Computed values

With HSE06, we obtain for Cs2LiAlF6 (P-3m1) a net magnetic moment of 0.0 μB per atom.
Calculations on Cr2 Fe4 O11 Sr2 (P1, triclinic) with r2SCAN+U yield a net magnetic moment of 0.0 μB per atom.
With r2SCAN, we obtain for LaAsO4 (I41/amd) a density of 5.13 g/cm³, an energy above competing phases of 15 meV/atom and a cohesive energy of 5.62 eV/atom.
With r2SCAN+U, we obtain for Fe1 In1 O5 Sr2 (Pnma, orthorhombic) a density of 5.32 g/cm³ and an energy above competing phases of 26 meV/atom.
With r2SCAN, we obtain for double perovskite Na2TiTeO6 a density of 4.84 g/cm³, an energy above competing phases of 18 meV/atom and a cohesive energy of 4.73 eV/atom.
With r2SCAN, we obtain for RuRh2PtAl4 (P4/mmm) a formation energy of -1.1 eV per atom.
Calculations on Be3 Co2 Cu1 (P-3m1, trigonal) with r2SCAN yield a density of 6.61 g/cm³, a cohesive energy of 4.32 eV/atom and a states at Fermi level of 0.27 per eV per atom.
With PBE, we obtain for β′-Ni2TiAl a density of 6.22 g/cm³, an energy above competing phases of -71 meV/atom, a cohesive energy of 5.18 eV/atom and a states at Fermi level of 0.90 per eV per atom. As measured, it has a density of 6.38 g/cm³ (DO3).
With r2SCAN, we obtain for Na4 O5 W1 (I4, tetragonal) a formation energy of -2.2 eV per atom.
Calculations on Mn2 P4 Sr3 (C2/m, monoclinic) with r2SCAN yield a largest atomic moment of 3.67 μB, a magnetisation of 0.00 T and a lead of parallel spins over the best other order of -385.1 meV per magnetic atom.
Calculations on Pd6Tl2B (P4/mmm) with r2SCAN yield a formation energy of -0.3 eV per atom.
With r2SCAN, we obtain for Cs2 Hf1 Se1 Te2 (C222_1, orthorhombic) a formation energy of -1.4 eV per atom.